Simulation summary

SmPtGe (201) (Pnma, No. 62)
functional: r2SCAN
work function φ: 3.40 eV

Fe2Be (111) (I4/mcm, No. 140)
functional: r2SCAN
work function φ: 4.35 eV

K2SnBi (110) (Pbcm, No. 57)
functional: r2SCAN
work function φ: 1.74 eV

Fe5Co4 (301) (I4/mmm, No. 139)
functional: r2SCAN
work function φ: 4.88 eV

HfGe2 (hafnium digermanide) (P6_222, No. 180), (11-21) slab
functional: r2SCAN
work function φ: 4.09 eV